According to r²SCAN, V6Sr8O19 in Pmmm (remark: the magnetic order is undecided) has a largest atom-resolved magnetic moment of 1.03 Bohr magnetons, a Js of 0.02 T, a magnitude of the spin polarisation of the Fermi-level density of states of 3 % and an E(lowest non-FM order) − E(FM) of 0.0 meV per magnetic atom.
At the HSE06 level, CoSrOSe in P6_3mc shows a calculated minimum vertical gap between the valence and conduction bands of 3.20 eV.
According to HSEsol, ordered CuIn0.0625Ga0.9375TeS in P1 has a calculated E_gap of 1.7 eV.
At the r2SCAN+rVV10 level, Sn2Te3 in Pnma shows a volumetric mass density of 6.27 g cm⁻³, an energy relative to competing phases of 42 meV per atom, an E_coh of 3.05 eV atom⁻¹ and a total DOS at the Fermi energy of 0.12 per eV per atom.
At the r²SCAN level, a (31-2) slab of ordered ScTe0.8Se0.2 in C2/m shows a surface energy per unit area of 0.5 J/m2.
According to r²SCAN, Pt5Ca6 in Immm has a shear modulus of 29 GPa and a Young's modulus E of 75 GPa.
According to r2SCAN, without spin-orbit coupling, over all directions, BaB2Se6 in Cmce has an electron effective mass m* of 1.43 m0.
At the r2SCAN+U level, FeMgCaNaSi4O12 in C2 shows a volumetric mass density of 3.42 g cm⁻³ and an energy relative to competing phases of 0 meV per atom.
At the the study of doping limits (r2SCAN, against HSE06's band edges) level, MgMoN2 in P63/mmc shows an n-type doping limit below the CBM of -0.33 eV and a p-type doping limit above the VBM of -1.79 eV.
At the r²SCAN level, GaIrNi in C2/m shows a V/N of 13 Å³/atom.
At the r²SCAN level, Fe3NiAs8 in P2/m shows a V/N of 16 Å³/atom.
At the the study of adsorption in HSE06 (starting from r2SCAN's structures) level, a (013) slab of orthorhombic Cr2B shows an E_ads(H) from HSE06 of -0.89 eV, an E_ads(N) from HSE06 of -0.95 eV and a ΔΔE_ads(H − N) from HSE06 hybrid DFT of 0.06 eV.